Computed values

[r2SCAN+rVV10 with HSE06 band edges] Cmce KO(110) grown on Pnma PrScO3(001) (remark: 4f levels left out): valence band discontinuity ΔEv (positive if higher in the film) = 0.453 eV, conduction band discontinuity ΔEc (positive if higher in the film) = -1.37 eV
[r2SCAN+rVV10 with HSE06 band edges] P42/mnm SnO2(100) grown on Fm-3m NdN(100) (remark: 4f levels left out): valence band discontinuity ΔEv (positive if higher in the film) = -3.27 eV, conduction band discontinuity ΔEc (positive if higher in the film) = -0.917 eV
[r2SCAN+rVV10 with HSE06 band edges] P42/mnm MoO2(101)/Pca21 HfO2(210) (remark: this method failed a lab check: a barrier's change between two metals on one substrate): n-type Schottky barrier height = 2.32 eV, p-type Schottky barrier height = 3.72 eV
[r2SCAN+rVV10 with HSE06 band edges] Pbam PbZrO3(001) grown on I-42d CuGaSe2(101): valence band discontinuity ΔEv (positive if higher in the film) = -1.88 eV, conduction band discontinuity ΔEc (positive if higher in the film) = 0.286 eV
[r2SCAN+rVV10] Au(111) bonded to Hf-terminated orthorhombic perovskite-structured SrHfO3(101) (remark: this method failed a lab check: a work of adhesion's change between two substrates): W_sep = 1.04 J m-2, interfacial work of adhesion (bounded above by 2γ of the metal) = 1.04 J m-2, wetting angle = 98.7 deg
[r2SCAN+rVV10] Pnma NiSi(001)/P-4m2 HgCdTe2(001) [zincblende (100)] stack, coincidence cell 2 (remark: this method failed a lab check: work of separation): W_sep = 0.859 J m-2
[r2SCAN+rVV10] P63mc GaN(10-10)/R-3m CuInO2(01-12) stack: W_sep = 1.43 J m-2, shortest distance across the interface = 1.87 angstrom, interfacial dipole shift = 0.173 eV
[HSE06+SOC] InAs1−xPx (x = 0.3125)/InAs1−xPx (x = 0.9375) heterojunction on AlP0.3125Sb0.6875(001): conduction band discontinuity ΔEc (positive if higher in the second layer) = 0.295 eV, valence band discontinuity ΔEv (positive if higher in the first layer) = 0.313 eV, theoretical energy gap of the first layer = 0.619 eV, theoretical energy gap of the second layer = 1.23 eV
[r2SCAN] HfO2 covered by Sb3Pd (remark: a learned potential made the glass; this method failed a lab check: effective work function on HfO₂): effective work function = 4.72 eV
[r2SCAN+rVV10] R-3c AlF3(11-20)/Pnma Ca2SiO4(100) stack: W_sep = 2.03 J m-2, shortest distance across the interface = 1.81 angstrom, interfacial dipole shift = 4.29 eV
[r2SCAN+rVV10] I4/mmm Cs2HgO2(110)/I-42d CuGaS2(101) stack: W_sep = 0.557 J m-2, shortest distance across the interface = 1.91 angstrom, interfacial dipole shift = -2.37 eV
[r2SCAN+rVV10] Na(110) bonded to W-terminated tungsten carbide-structured WC(0001): W_sep = 1.44 J m-2, interfacial work of adhesion (bounded above by 2γ of the metal) = 0.526 J m-2, wetting angle = 0 deg, interfacial separation = 2.87 angstrom
[r2SCAN+rVV10 with HSE06 band edges] P-3m1 MgBe2N2(0001) grown on Pbcm CaNb2O4(010): valence band discontinuity ΔEv (positive if higher in the film) = -4.54 eV, conduction band discontinuity ΔEc (positive if higher in the film) = -1.21 eV
[r2SCAN+rVV10] 1L-MgI2/1L-SnSe: Eb = 13.1 meV/Å^2, interlayer spacing = 3.65 angstrom, dipole-induced potential step at the interface = -0.164 eV
[HSE06+SOC] Si1−xGex (x = 0.28125)/Si1−xGex (x = 0.5) heterojunction on Si0.5Ge0.5(110): conduction band discontinuity ΔEc (positive if higher in the second layer) = 0.135 eV, valence band discontinuity ΔEv (positive if higher in the first layer) = -0.136 eV, theoretical energy gap of the first layer = 0.993 eV, theoretical energy gap of the second layer = 0.991 eV
[r2SCAN+rVV10] Pm-3n Nb3Sn(100)/Pnma NiSi(001) stack: W_sep = 3.93 J m-2, shortest distance across the interface = 2.52 angstrom, contact potential difference = -0.949 eV